formula; space group; method; remark; result
TaSi4C5; R3m, #160; PET-OMat-S (machine-learned potential); without LO-TO splitting; ω_max(Γ) 844 cm-1
NbN; Fm-3m; LDA; doubtful; electronic DOS in a window of about ±0.2 eV centered on the Fermi energy 0.435 states/eV per atom